Calculated properties

crystal  symmetry  system  theory  remark  result
GaN (gallium(III) nitride)  P63mc, hexagonal  sodium on the gallium sublattice at a threading edge dislocation with b = 1/3⟨11-20⟩, Burgers vector 1/3⟨11-20⟩, line along [0001], glide plane (1-100), core structure: 5/7 ring, one defect per 10.4 Å of line  HSE06 on r²SCAN geometries  not checked against measurements  transition level above the bulk valence band (-1/-2, in the bulk) 1.07 eV
α-quartz silicon dioxide  P3221, trigonal  Mg-Cu pair (Mg_Si–Cu_i), charge +2, spin 3/2, about C1 symmetry, nucleus: Mg with 4 O at 1.91 to 1.95 Å, part of the defect, 1.95 Å from the atom with the most spin  PBEsol on HSE06 geometries  the isotropic part lacks core polarization  isotropic ²⁵Mg hyperfine coupling a 2.50 MHz; axial ²⁵Mg hyperfine coupling b (A∥ = a + 2b) 0.06 MHz
glassy Ga2O3  -  O atom (bonded to 3 Ga; 3.59 Å from the defect) at an O vacancy holding one H (charge +1; as H on metal; the missing O was bonded to 3 Ga; nearest metals Ga at 1.8 Å, Ga at 2.1 Å, Ga at 2.4 Å, Ga at 3.2 Å and Ga at 3.5 Å)  DFT (r2SCAN)  such values missed their lab check; a learned potential made the glass  quadrupole coupling C_Q of ¹⁷O 5.63 MHz; field-gradient asymmetry η 0.26
half-monolayer (2×1) phase of O in triply coordinated sites on W(110)  -  surface W atom (bonded to 2 O and 10 W, and to C of the adsorbate; 1.2 Å below the adsorbate-free surface's top heavy atom) beside reacted Mo(CO)6 (split into C5MoO5 (on O) and CO (on W)), areal coverage of 0.88 per square nanometer  PBEsol ΔSCF on r²SCAN+rVV10 geometries  its lab check passed, but had no case like this; other products may be lower  core-level W 4f7/2 binding energy (from the Fermi level, calibrated to one measured line) 31.67 eV; core-level W 4f7/2 binding-energy shift (relative to the substrate's own line) 0.28 eV
non-crystalline In-Ga oxide of metal composition In:Ga = 1:2  -  In atom (bonded to 5 O and 1 H; to 6 O without the defect; 2.10 Å from the defect) at an O vacancy holding one H (charge +1; as H on metal; the missing O was bonded to 2 In and 1 Ga; nearest metals Ga at 1.7 Å, In at 2.1 Å, In at 2.3 Å, Ga at 3.4 Å and Ga at 3.5 Å)  LAK on r²SCAN geometries  such values missed their lab check, which had only other elements; a learned potential made the glass  quadrupole coupling C_Q of ¹¹⁵In 154 MHz
adsorbate-free amorphous Al2O3  -  reaction AlCl3(TMEDA)* + 3 H* (on O) → Al vacancy holding 3 H + AlCl3(TMEDA)(g) (TMEDA = tetramethylethylenediamine) at a top Al atom (originally bonded to 3 O), in-plane supercell area: 1.11 nm2  ωB97M-V//r²SCAN+rVV10  not checked against measurements; a state may be metastable; crowded by its periodic images; one patch of a glass that a learned potential made  desorption energy of the etch product 2.53 eV
interstitial H in amorphous In-W oxide (In:W = 14:1)  -  156-atom sample no. 6  r²SCAN + transition-state theory  a learned potential made the glass; the activation energy is too high, to judge by measurements on In-Ga-Zn oxides  log10 of the defect's diffusivity in cm²/s (charge +1, at 100 °C) -21.0; log10 of the defect's diffusivity in cm²/s (charge +1, at 200 °C) -17.0; log10 of the defect's diffusivity in cm²/s (charge +1, at 300 °C) -14.4; log10 of the defect's diffusivity in cm²/s (charge +1, at 400 °C) -12.5
clean Pd(111) surface  -  C atom (in CH3; bonded to 3 H, and to Pd of the surface) of the adsorbed product of the step AlMe3 → AlMe2* + Me*, areal coverage of 0.95 per square nanometer  RPBE ΔSCF on r²SCAN+rVV10 geometries  not checked against measurements; the product may have lower forms  core-level C 1s binding-energy shift (relative to C bonded to 3 H and Al in gaseous AlMe3, after adding the adsorbate-free surface's work function) -1.35 eV